Calculated properties

* barium chromium tantalum sulfide Ba2CrTaS6 (Fm-3m): r²SCAN theoretical band-gap energy 0.76 eV
* Y-Rh-Ag compound Y3Rh2Ag (P4/mmm): r²SCAN occupation n_4d per Y atom 2.0, normalized first moment of the occupied Y 4d projected density of states about EF -2.33 eV, occupation n_4d per Rh atom 8.4, normalized first moment of the occupied Rh 4d projected density of states about EF -2.51 eV, occupation n_4d per Ag atom 9.7, normalized first moment of the occupied Ag 4d projected density of states about EF -5.26 eV
* ReO3Cl (P21/c): r2SCAN+rVV10 ΔE(VB1–VB2) 0.00 eV
* FeC6N6H4 (P21/c): r2SCAN+rVV10 shifted to the HSE06 gap index of refraction along b at a wavelength of 589 nm 1.72, n(589 nm) for E ⊥ bc 1.74, c-axis refractive index at 589 nm 1.77
* Ca-Zn-Bi compound CaZnBi2 (P4/nmm): r2SCAN+rVV10 CIE 1976 lightness 75, CIELAB red-green coordinate a* -3, yellowness (b*) -11, C* value in CIELAB color space 11
* Ti-In compound TiIn2 (Cmmm): r²SCAN EFG Vzz (Ti) 1.64 ×10²¹ V/m², η of the EFG at Ti 0.63, absolute value of eQV_zz/h at the titanium nucleus 9.80 MHz, highest-frequency Ti NQR line 2.01 MHz
* Pd-Cd compound PdCd (P4/mmm): r²SCAN unscreened intraband plasma energy 7.18 eV, minimum Drude plasma frequency over polarization directions 6.33 eV, Q_LSP (−ε′/ε″) at 633 nm 0.63, solar-weighted absorptance of an optically thick sample 32 %, luminous transmittance of a 10 nm thick film 39 %, width of the hyperbolic region 0.00 eV
* Nb6AlSn (Pm-3): r²SCAN ε1 at 633 nm 0.31, imaginary part of the dielectric constant at a wavelength of 633 nm 27
* barium terbium indium selenide Ba2TbInSe5 (Cmc21): r2SCAN+rVV10 (remark: 4f levels left out) formation energy relative to the convex hull 0.0 meV/atom, density ρ 5.85 g/cm³
* C10H6Br4Cl2CuN2 (C2/c): r2SCAN+rVV10 occupation n_1s per H atom 0.7, barycentre of the filled part of the H 1s band referenced to the valence band edge Ev -6.16 eV, occupation n_4p per Br atom 5.0, barycentre of the filled part of the Br 4p band referenced to the valence band edge Ev -2.38 eV, occupation n_3p per Cl atom 5.6, barycentre of the filled part of the Cl 3p band referenced to the valence band edge Ev -1.38 eV
* (NH4)2SrFe(CN)6·2H2O (C2/c): r2SCAN+rVV10 average Bader volume per Sr atom 17.2 Å3, average Bader volume per Fe atom 7.8 Å3, average Bader volume per C atom 10.3 Å3, average Bader volume per O atom 19.0 Å3, average Bader volume per N atom 19.2 Å3, average Bader volume per H atom 2.6 Å3
* NbMo7 (P4/mmm): r²SCAN (remark: metallic, and in good metals electrons carry most of the heat) electronic thermal conductivity from the Wiedemann–Franz law at 300 K 110 W/(m K), bulk modulus divided by modulus of rigidity 2.19, longitudinal wave velocity 6.47 km s⁻¹, transverse sound velocity 3.45 km s⁻¹, Debye velocity 3.85 km s⁻¹, T_Debye 456 K, κL,min 1.2 W/(m K)
* barium magnesium zinc selenide BaMg2ZnSe4 (Cmcm): r2SCAN with spin–orbit coupling valence-band spin splitting 0.00 meV, VB spin-splitting coefficient α 0.00 eV Å, SOC-induced conduction-band spin splitting 0.00 meV, spin-splitting coefficient α for conduction electrons 0.00 eV Å
* rubidium potassium protactinium chloride RbKPaCl6 (P-31c): r2SCAN+rVV10 electron DOS effective mass 28 m_e, effective density of states at the conduction band edge at 300 K 3.7e+21 per cm³, E(next same-spin CB) − E(lowest CB) 0.00 eV, energy offset to the CBM of the other spin channel 0.34 eV, hole DOS effective mass 24 m_e, effective density of states in the valence band at 300 K 2.9e+21 per cm³
* Zr-Ga-Al compound ZrGaAl (Pnma): r²SCAN heat of formation -0.64 eV/atom
* BaSr3Pu2N6 (C2/m): r²SCAN Pu spin moment magnitude (with SOC) 2.65 μ_B
* ScRhO3 (Pnma): r²SCAN NN Rh–O separation 2.02 Å, NN Sc–O separation 2.08 Å
* copper manganese titanium sulfide Cu2MnTiS4 (I-42m): r²SCAN mean atomic volume 19.2 Å³ per atom
* Ti3PdN (Cmcm): r²SCAN EFG Vzz (N) 0.31 ×10²¹ V/m², η of the EFG at N 0.85, absolute value of eQV_zz/h at the nitrogen nucleus 0.152 MHz, highest-frequency N NQR line 0.147 MHz
* C15H15NO (P21): r2SCAN+rVV10 heat of formation -0.05 eV/atom
* Pd-Cu-In compound Pd3Cu2In (Cmmm): r²SCAN interband ε2 averaged over 800–2500 nm 22
* Sc4InSiC2 (P-6m2): r²SCAN average Sc Bader charge 1.65 e, average In Bader charge -1.00 e, average Si Bader charge -1.20 e, average C Bader charge -2.21 e
* C26H22MnN12 (P-1): r2SCAN+rVV10 occupation n_3d per Mn atom 5.2, barycentre of the filled part of the Mn 3d band referenced to the valence band edge Ev -2.00 eV, occupation n_2p per C atom 2.6, barycentre of the filled part of the C 2p band referenced to the valence band edge Ev -6.25 eV, occupation n_2p per N atom 3.2, barycentre of the filled part of the N 2p band referenced to the valence band edge Ev -5.51 eV
* rubidium protactinium tungsten oxide Rb2PaW3O12 (R-3m): r²SCAN CIE 1976 lightness 43, CIELAB red-green coordinate a* 0.00, yellowness (b*) -7, C* value in CIELAB color space 7